[WC] ZrPt4Au4 [I4/mmm]: density of states within about 0.2 eV of the Fermi energy = 0.280 states/eV per atom
[SevenNet-0 (machine-learned potential)] Fe2Co3Ni2 [R3m] (remark: without LO-TO splitting): highest Γ-point phonon frequency = 306 1/cm
[GGA-PBEsol] Cd2Hg2SeTe3 [Ima2]: ΔE vs. Amm2 order = 5.472 meV per atom
[LAK] HgMoIr2 [P4/mmm]: density of states within about 0.2 eV of the Fermi energy = 0.498 states/eV per atom, ⟨v_F⟩ = 6.630 10⁵ m/s
[GGA-PBEsol] Co4AgCu [Amm2]: ΔE_f = 0.27 eV atom⁻¹
[DFT-LDA] CsMg3ZnPAs2 [Pmm2]: hole conductivity effective mass (directional harmonic mean) = 0.391 m₀
[r²SCAN] H2V2O5 [C2/m], -2.4% biaxial strain in the (001) plane: longest O bond length in the first coordination shell = 1.750 Å, relative change in the (001) interplanar spacing = 1.337 %
[AM05] La6In2N [Fm-3m]: calculated bandgap = 0.00 eV
[r²SCAN] Ga4BP5 [I-4m2]: hole conductivity effective mass (directional harmonic mean) = 0.241 m₀, polycrystalline shear modulus in the Voigt-Reuss-Hill approximation = 65.19 GPa, VRH-averaged elastic modulus E = 160.1 GPa, elastic modulus C11 = 190.9 GPa, elastic modulus C12 = 32.88 GPa
[PET-OMat-S (machine-learned potential)] In2SnI4 [C2/m]: cell volume per atom = 46.9 Å3/atom
[DFT-LDA] zinc chloride, 2D form, -0.75% equibiaxial in-plane strain (remark: without LO-TO splitting): highest Γ-point phonon frequency = 295 1/cm
[GGA-PBEsol] Cd3SnSe2Te2 [P4mm], using the Pb3SnSe2Te2 cell parameters (remark: doubtful: a control may not isolate what it is meant to, or may not be quite as described): density of states within about 0.2 eV of the Fermi energy = 0.353 states/eV per atom
[PET-OMat-S (machine-learned potential)] TiFeSi2 [Fm-3m], using the MnFeSi2 cell parameters: elastic modulus C11 = 296.2 GPa, elastic modulus C12 = 311.3 GPa, elastic modulus C44 = -6.01 GPa
[HSE] Ni8Ga [I4/mmm] (remark: doubtful: the cell isn't fully relaxed): cell volume per atom = 11.2 Å3/atom
[MACE-MPA-0 (machine-learned potential)] Zn2SiTe4 [I-42m]: elastic modulus C44 = 23.08 GPa, ν (Hill average) = 0.273, polycrystalline longitudinal sound velocity = 3.130 km s⁻¹, v_t (polycrystal) = 1.749 km s⁻¹, Debye temperature derived from elastic moduli = 184.2 K
[r²SCAN] Pt7Cu [Fm-3m], -2% [111] uniaxial strain: calculated bandgap = 0.00 eV
[GGA-PBEsol] HfZnBi [I4/mmm], shear strain of +1.5% between the [110] and [001] directions: density of states within about 0.2 eV of the Fermi energy = 0.449 states/eV per atom, E_strained − E_unstrained = 0.569 meV per atom, shear stress = 0.555 GPa
[r²SCAN] Ti3NiTe6 [R-3]: ΔE_f = -0.70 eV atom⁻¹
[HSE] Cd3BeS2Te2 [Pm]: shortest Te–X distance (X in the first shell) = 2.449 Å, longest Te bond length in the first coordination shell = 2.876 Å
[GGA-PBEsol] WCu6Ti5 [Cmmm]: cell volume per atom = 13.9 Å3/atom
[MACE-MPA-0 (machine-learned potential)] MgCdHg4S2Se4 [P1]: bulk modulus B_0 = 42 GPa
[PBEsol+D3] K2NiF4-type calcium orthogermanate, biaxial ε_∥ = -0.75%, (100) plane: hole conductivity effective mass (directional harmonic mean) = 1.224 m₀
[vdW-DF-C09] YCo2Si2 [I4/mmm], at 20 GPa: cell volume per atom = 13.0 Å3/atom
[GGA-PBEsol] NaTlIn2ICl3 [Pm]: hole conductivity effective mass (directional harmonic mean) = 1.946 m₀, polycrystalline shear modulus in the Voigt-Reuss-Hill approximation = 7.51 GPa, VRH-averaged elastic modulus E = 19.80 GPa, ν (Hill average) = 0.319, polycrystalline longitudinal sound velocity = 2.410 km s⁻¹